PBEsol on HSE06 geometries predicts that B on Al's site next to S on N's site in wurtzite AlN (space group P63mc) (charge 0, spin 1/2, about Cs symmetry, nucleus: Al with 4 N at 1.90 to 1.97 Å, 3.24 Å from the atom with the most spin) (remark: this charge is never the stable one) has a quadrupole coupling constant CQ(²⁷Al) of 2.91 MHz and a ∫(ρ↑ − ρ↓) dV over the atom's Voronoi cell of 0.028 electrons.